| compound | system | functional | remark | activation energy of the vacancy hop relative to Hf's own (barrier difference less binding) [eV] |
|---|---|---|---|---|
| Mo_Hf in a-Hf₄₁Si₁₁N₄₈ | site-averaged | DFT (r2SCAN) | not checked against measurements; a learned potential made the glass; the electronic state varies in some hops; some hops differ from the host atom's; sites were chosen for an easy hop of the host's atom | 0.15 |